ilmenite-type lithium metaarsenate was studied in r²SCAN+rVV10, where its lattice thermal conductivity in its best direction at 300 K by the Boltzmann equation in r2SCAN equals 29.26 W/(m K).
ordered Sc1.5In0.5N (space group P63/mmc, No. 194) was studied in DFT-r2SCAN, where its product of λ and the phonons' mean square energy in r2SCAN, with any correction for spin-orbit coupling equals 357 meV² and its logarithmic mean energy of the phonons that couple equals 24.0 meV.
Within DFT-r2SCAN, DyNi6Si4 (space group P-6m2, No. 187) is found to have a formation energy of -0.7 eV per atom.
BaSrPtZn (space group R3m, No. 160) was studied in DFT-r2SCAN, where its density equals 5.69 g/cm³, its energy above competing phases equals -5 meV/atom, its cohesive energy equals 3.38 eV/atom and its states at Fermi level equals 0.52 per eV per atom.